Relaxed structures from a DFT study of Ni substituting for Ru at the Σ9 (221)[1-10] symmetric tilt grain boundary in CsCl-type RuAl

They can include metastable forms and reference structures, such as a clean host or a free molecule. Learned potentials proposed many of the starting structures, and made any amorphous part.

A bicrystal and its third vector (Al72NiRu71), relaxed in r2SCAN:
144
Lattice="6.328 6.328 0.0071 -6.328 6.328 0.0071 0.0001 0.0275 24.4057" pbc="T T T"
Ru -4.219 7.876 1.273
Ru 0 7.878 1.265
Ru 4.219 7.876 1.266
Al -2.11 6.27 1.66
Al 2.109 6.27 1.667
Al 0 12.595 1.67
Ru -4.219 4.908 2.18
Ru 0 4.908 2.178
Ru 4.219 4.908 2.187
Al -2.109 3.626 2.64
Al 2.109 3.626 2.647
Al 0 9.955 2.647
Ru 0 2.117 2.924
Ru -2.109 8.446 2.939
Ru 2.108 8.446 2.932
Al -4.219 7.01 3.691
Al 0 7.011 3.681
Al 4.219 7.01 3.683
Ru -2.108 5.638 4.154
Ru 2.108 5.639 4.161
Ru 0 11.966 4.167
Al 0 4.196 4.634
Al 2.109 10.526 4.645
Al -2.11 10.526 4.652
Ru -2.11 2.82 5.079
Ru 2.11 2.82 5.086
Ru 0 9.148 5.085
Al 0 1.443 5.544
Al -2.109 7.778 5.562
Al 2.109 7.778 5.554
Ru -4.214 6.331 6.114
Ru 0 6.334 6.109
Ru 4.214 6.331 6.107
Al -2.11 4.885 6.651
Al 2.11 4.885 6.658
Al 0 11.215 6.663
Ru 0 3.503 7.107
Ru -2.106 9.842 7.131
Ru 2.106 9.842 7.124
Al -2.115 2.135 7.554
Al 2.115 2.135 7.561
Al 0 8.478 7.562
Ru 0 0.695 8.045
Ru -2.081 7.025 8.072
Ru 2.081 7.025 8.065
Al 0 5.623 8.511
Al -4.215 5.654 8.523
Al 4.215 5.654 8.53
Ru -2.108 4.223 9.264
Ru 2.108 4.223 9.271
Ru 0 10.516 9.292
Al 0 2.715 9.548
Al -2.095 9.038 9.56
Al 2.095 9.038 9.553
Ni 0 7.732 9.954
Ru -4.205 7.764 10.017
Ru 4.205 7.764 10.01
Al 0 0.069 10.526
Al -2.113 6.39 10.549
Al 2.113 6.39 10.542
Ru -4.223 4.788 10.935
Ru 0 4.814 10.93
Ru 4.223 4.788 10.942
Al 0 6.99 12.134
Ru 0 2.155 12.183
Al -2.116 3.533 12.208
Al 2.116 3.533 12.213
Al -4.22 6.967 12.2
Al 4.22 6.967 12.192
Ru -2.074 8.476 12.166
Ru 2.075 8.476 12.159
Al 0 9.929 12.465
Ru -4.186 4.84 13.457
Ru 0 4.837 13.454
Ru 4.187 4.84 13.465
Al 0 0.101 13.866
Al -2.096 6.444 13.867
Al 2.096 6.444 13.86
Ru 0 7.798 14.348
Ru -4.209 7.807 14.377
Ru 4.21 7.807 14.37
Al 0 2.756 14.826
Al -2.093 9.093 14.846
Al 2.093 9.093 14.839
Ru -2.105 4.265 15.122
Ru 2.106 4.265 15.129
Ru 0 10.607 15.172
Al -4.219 5.709 15.872
Al 0 5.708 15.866
Al 4.22 5.709 15.879
Ru 0 0.758 16.349
Ru -2.108 7.08 16.361
Ru 2.108 7.08 16.354
Al -2.111 2.193 16.826
Al 2.111 2.193 16.833
Al 0 8.52 16.823
Ru 0 3.572 17.274
Ru -2.109 9.897 17.29
Ru 2.11 9.897 17.283
Al -2.109 4.94 17.738
Al 2.11 4.94 17.745
Al 0 11.273 17.755
Ru -4.217 6.389 18.309
Ru 0 6.389 18.298
Ru 4.217 6.389 18.302
Al 0 1.507 18.845
Al -2.109 7.835 18.857
Al 2.11 7.835 18.85
Ru -2.108 2.876 19.309
Ru 2.108 2.876 19.316
Ru 0 9.202 19.314
Al -4.219 4.251 19.754
Al 0 4.253 19.753
Al 4.219 4.251 19.761
Ru -2.109 5.695 20.233
Ru 2.109 5.695 20.24
Ru 0 12.025 20.243
Al -4.218 7.07 20.733
Al 0 7.068 20.724
Al 4.218 7.07 20.726
Ru 0 2.175 21.464
Ru -2.109 8.502 21.476
Ru 2.109 8.502 21.469
Al -2.11 3.682 21.749
Al 2.11 3.681 21.757
Al 0 10.009 21.755
Ru -4.219 4.965 22.209
Ru 0 4.965 22.208
Ru 4.219 4.965 22.216
Al -2.11 6.327 22.73
Al 2.11 6.327 22.737
Al 0 12.654 22.738
Ru -4.22 7.934 23.149
Ru 0 7.933 23.14
Ru 4.22 7.934 23.142
Al 0 2.848 24.404
Ru -2.109 4.242 24.397
Ru 2.109 4.242 24.404
Al -4.219 5.75 24.398
Al 0 5.752 24.396
Al 4.219 5.75 24.405
Al -2.11 9.174 24.412
Al 2.11 9.174 24.405
Ru 0 10.568 24.404
